Calculated properties

According to r²SCAN, RbAsCl3F in P1 has a lowest optical phonon at the zone centre (negative if imaginary) of 46.70 cm⁻¹.

According to GGA-PBEsol, Cs2SnCl2Br2 in I4/mmm has a volume of 38.7 Å³ per atom.